Computed values

PBEsol on HSE06 geometries gives S on the N site complexed with an interstitial H atom in c-boron nitride (Q = +1, S = 1/2, point group ~Cs) (remark: this charge is never the stable one) a summed spin population Σρ(B) of 0.55 electrons, a summed spin population Σρ(H) of 0.12 electrons, a summed spin population Σρ(N) of 0.28 electrons and a summed spin population Σρ(S) of 0.04 electrons.